We ran r2SCAN+rVV10 on the band of the Si-O stretch of OH bonded to Si and Sn (one mode per cell) at the reacting site before the step Sn-O-H* + HfCl4 → Sn-O-HfCl3* + HCl (earlier: SnCl4 binds at O-H and loses Cl as HCl, then H2O replaces the grafted group's Cl with OH, releasing HCl (three times)) on α-cristobalite SiO2(101) with a single-silanol density of 4.9 nm⁻² (1.6 nm² per periodic cell) (remark: not checked against measurements) and found that its IR band intensity per simulation cell (electric field along the surface normal) is 42 km/mol.